DFT results

When Zr substituting for Ca in Ca2AgCu3Sn4 (C222) (1 in 6) is calculated with vdW-DF (remark: doubtful: it includes the strain energy of another functional's geometry), the ΔE_sub is 1.8 eV. When a C-for-O substitution (CO) (6-fold site) in BaZrO3 (I4/mcm, tetragonal) (1 in every 24 substituted) is calculated with r2SCAN+rVV10, the ΔE_sub is 9.0 eV. When a Pd-for-Ni substitution (PdNi) in Ni3In (Pm-3m, cubic) (1 in every 24 substituted) is calculated with r2SCAN, the ΔE_sub is -0.4 eV. We ran SevenNet-0 (machine-learned potential) on a Fe-for-Sc substitution (FeSc) in Sc4C3 (I-43d, cubic) (1 in every 16 substituted) and found that its ΔE_sub is 0.7 eV. We ran HSE06 on a Mo-for-Zr substitution (MoZr) in Zr2Zn3In3 (Pmmm, orthorhombic) (1 in every 8 substituted) and found that its ΔE_sub is 2.4 eV. When a C-for-O substitution (CO) (site 1 of 4) in BaNb7O9 (P4/mmm, tetragonal) (1 in every 18 substituted) is calculated with SevenNet-l3i5 (machine-learned potential), the ΔE_sub is 5.4 eV. When Cl substituting for O (site 6 of 6) in CaLaFeSnO6 (Pc) (1 in 24) is calculated with PBEsol (remark: not the ground state), the ΔE_sub is 2.5 eV. When an In-for-Si substitution (InSi) in Ba3Ga2Si2 (C2/m, monoclinic) (1 in every 10 substituted) is calculated with r2SCAN, the ΔE_sub is 0.2 eV. We ran r2SCAN on an As-for-O substitution (AsO) (site 6 of 7) in Zn2SeMoO7 (P21, monoclinic) (1 in every 28 substituted) and found that its ΔE_sub is 5.5 eV. We ran r2SCAN on Cl substituting for O (site 1 of 6) in monoclinic BaIrO3 (C2/m) (1 in 18) (remark: doubtful: it includes the strain energy of another functional's geometry) and found that its ΔE_sub is 1.7 eV. We ran r2SCAN on an Au-for-Pb substitution (AuPb) in rock-salt PbTe (Fm-3m, cubic) (1 in every 16 substituted) and found that its ΔE_sub is 2.1 eV. When a La-for-Ba substitution (LaBa) in Ba2TiSnO6 (Amm2, orthorhombic) (1 in every 6 substituted) is calculated with PBEsol, the ΔE_sub is -0.4 eV.